Calculated properties

We ran r2SCAN+rVV10 on (C2H10N2)Br2 in C2/m and found that its C11 is 45.4 GPa, its C12 is 11.4 GPa, its C13 is 11.1 GPa, its C22 is 23.6 GPa, its C23 is 15.1 GPa and its C33 is 31.5 GPa.
When PdSeIBr in P-1 is calculated with r2SCAN+rVV10, the distance to the convex hull is 33 meV/atom, the atomization energy per atom is 2.79 eV atom⁻¹, the ρ_calc is 5.90 g/cm3 and the ΔE_f with SOC is -0.264 eV atom⁻¹.
When triclinic MnKBr4 in P-1, No. 2 is calculated with HSE06, the largest unsigned sphere-projected magnetic moment among manganese sites is 3.96 μB.
We ran r2SCAN on monoclinic Zn2Zr4S in C2/m, No. 12 and found that its ε_2 at 0.5 eV excluding the intraband (Drude) term is 58, its ε_2 at 0.75 eV excluding the intraband (Drude) term is 33, its ε_2 at 1 eV excluding the intraband (Drude) term is 26, its ε_2 at 1.25 eV excluding the intraband (Drude) term is 25, its ε_2 at 1.5 eV excluding the intraband (Drude) term is 24 and its ε_2 at 2 eV excluding the intraband (Drude) term is 16.
When orthorhombic PdAgSbS3 in P212121, No. 19 is calculated with r2SCAN, the distance to the convex hull is 1 meV/atom, the atomization energy per atom is 3.39 eV atom⁻¹, the ρ_calc is 5.28 g/cm3 and the ΔE_f with SOC is -0.326 eV atom⁻¹.
We ran r2SCAN on Sc2Co3Rh in P63/mmc and found that its ρ × λ (worst axis) is 21.8 ×10⁻¹⁶ Ω m².
We ran HSE06 on trigonal lanthanum gallogermanate (La3Ga5GeO14) in P321, No. 150 and found that its calculated VBM–CBM gap is 5.23 eV.
We ran r2SCAN with spin–orbit coupling on orthorhombic AlBa3P3 in Cmce, No. 64 and found that its spin splitting ΔE_VB is 0.00 meV, its spin-splitting parameter α of the valence band is 0.00 eV Å, its spin-orbit-induced spin splitting in the conduction band is 0.00 meV and its CB spin-splitting coefficient α is 0.00 eV Å.
We ran r2SCAN+U on monoclinic NpBa2Cs2O6 in C2/m, No. 12 and found that its V_zz(Cs) is -15.5 ×10²¹ V/m², its Cs quadrupolar asymmetry parameter η_Q is 0.17, its unsigned quadrupole coupling constant (QCC) of Cs is 1.28 MHz, its frequency of the uppermost Cs NQR line is 0.275 MHz, its V_zz(Ba) is 18.0 ×10²¹ V/m² and its Ba quadrupolar asymmetry parameter η_Q is 0.40.
When monoclinic OsTlCsCl6 in C2, No. 5 is calculated with r2SCAN+rVV10, the Os-projected spin moment magnitude from a calculation with spin-orbit coupling is 1.04 μB.
We ran r2SCAN on tetragonal Pd2ScSi2 in P4/nmm, No. 129 and found that its unscreened Drude ħω_p is 4.90 eV, its minimum unscreened ħω_p over polarizations is 4.73 eV, its ħω of the lowest plasmon is 17.76 eV, its solar absorptance α_s (opaque) is 43 %, its visible light transmittance of a 10 nm film is 29 % and its spectral width of the hyperbolic regime is 0.00 eV.
We ran r2SCAN on LaNiBN in P4/nmm and found that its average net Bader charge per La atom is 1.68 e, its average net Bader charge per Ni atom is -0.17 e, its average net Bader charge per B atom is 0.52 e and its average net Bader charge per N atom is -2.03 e.
When rhombohedral RuRb4H6 in R-3c, No. 167 is calculated with r2SCAN, the calculated VBM–CBM gap is 0.71 eV.
We ran r2SCAN on tetragonal Ga2PtRhSr in I-4m2, No. 119 and found that its mean atoms-in-molecules (AIM) basin volume for Sr is 18.1 Å³, its mean atoms-in-molecules (AIM) basin volume for Rh is 20.7 Å³, its mean atoms-in-molecules (AIM) basin volume for Pt is 24.0 Å³ and its mean atoms-in-molecules (AIM) basin volume for Ga is 17.0 Å³.
When ScPdGe in P-6m2 is calculated with r2SCAN, the number of 3d electrons per scandium atom in filled states is 1.8, the occupied Sc 3d band center relative to the Fermi level is -2.37 eV, the number of 4d electrons per palladium atom in filled states is 9.3, the occupied Pd 4d band center relative to the Fermi level is -3.70 eV, the number of 4s electrons per germanium atom in filled states is 1.4 and the occupied Ge 4s band center relative to the Fermi level is -9.08 eV.
When tetragonal RhVZr2 in P4/mmm, No. 123 is calculated with r2SCAN, the mean atoms-in-molecules (AIM) basin volume for Zr is 15.6 Å³, the mean atoms-in-molecules (AIM) basin volume for V is 18.8 Å³ and the mean atoms-in-molecules (AIM) basin volume for Rh is 23.2 Å³.